Calculated properties

Q: What does r2SCAN meta-GGA give for the Ag interstitial in amorphous Al3NO3 (average over defect sites, E_F − E_VBM = 0 eV, fcc Ag reference) (remark: the same calculation in HSE06 failed its lab check in oxides; a learned potential made the glass)?
A: The E_form for charge state +2 is 0.71 eV, the E_form for charge state +1 is 0.68 eV, the E_form for charge state 0 is 3.73 eV and the E_form for charge state -1 is 6.51 eV.

Task: estimate the r2SCAN meta-GGA result for the 193Ir nuclear gamma resonance (NGR) spectrum of W2IrPt (space group Pmm2).
Answer: quadrupole splitting ΔE_Q of Ir -0.51 mm/s, iridium electric field gradient (V_zz) -3.29 ×10²¹ V/m² and Ir-site field-gradient asymmetry parameter 0.03

Task: estimate the r2SCAN meta-GGA result for the 197Au Mössbauer spectrum of AuAlSn (space group C2/m).
Answer: quadrupole splitting ΔE_Q of Au -1.13 mm/s, gold electric field gradient (V_zz) -10.2 ×10²¹ V/m² and Au-site field-gradient asymmetry parameter 0.50

Q: What does r2SCAN meta-GGA give for CaP6N12H4 (space group Cmce)?
A: The Fröhlich coupling constant α for electrons is 1.73, the E_b (electron polaron) is 153 meV, the polaronic electron mass is 1.2 mₑ, the Fröhlich α (holes) is 2.79, the E_b (hole polaron) is 251 meV and the polaron effective mass m_p* (holes) is 5.0 mₑ.

Q: What does r²SCAN+rVV10 give for the tetragonal ZnSnAs2(101)/tetragonal AgInSe2(101) interface, lattice match 2?
A: The interface dipole Δ is -0.39 eV.

Task: estimate the r2SCAN meta-GGA result for Sc3FeAu2 (space group P4/mmm).
Answer: mean atomic spin moment of iron including its induced spin density 1.18 μ_B

Task: estimate the r²SCAN + SOC result for electrons in the conduction band of Ba3Sb2O (space group Pbam) (remark: The undoped crystal's own electrons and holes change the coefficient by 10 μV/K or more up to 10¹⁸ per cm³ at 600 K and up to 10¹⁹ at 900 K, and the second set's often at heavier doping and lower temperature too. Those values hang on the gap, and on giving electrons and holes the same relaxation time. r2SCAN usually makes a gap too narrow. HSE06 gives these bands a gap of 0.90 eV).
Answer: Seebeck coefficient S at T = 900 K and doping concentration 1e+18 cm⁻³ -120 μV K⁻¹

Q: What does r²SCAN + SOC give for MnFe2 (space group Cmcm)?
A: The μ_orb of Mn (spins ∥ c) is 0.002 μ_B and the orbital magnetic moment of manganese with spins along the b axis is 0.002 μ_B.

Q: What does r2SCAN meta-GGA give for Fe2Ni5Pt2 (space group C2/m)?
A: The platinum electric field gradient (V_zz) is -9.60 ×10²¹ V/m² and the Pt-site field-gradient asymmetry parameter is 0.59.

Q: What does r2SCAN meta-GGA give for the 193Ir nuclear gamma resonance (NGR) spectrum of CaIrSi2 (space group Cmcm)?
A: The quadrupole splitting ΔE_Q of Ir is 2.84 mm/s, the iridium electric field gradient (V_zz) is 17.2 ×10²¹ V/m² and the Ir-site field-gradient asymmetry parameter is 0.67.

Q: What does r2SCAN meta-GGA give for Ce2NHCl2 (space group Ibam)?
A: The Bader partial charge averaged over Ce sites is 1.92 e, the Bader partial charge averaged over N sites is -1.60 e, the Bader partial charge averaged over H sites is -0.65 e and the Bader partial charge averaged over Cl sites is -0.79 e.

Task: estimate the r²SCAN + SOC result for MnPt5Zn2 (space group I4/mmm).
Answer: magnetocrystalline anisotropy coefficient -1.08 MJ/m³ and E_MAE -0.79 meV per magnetic atom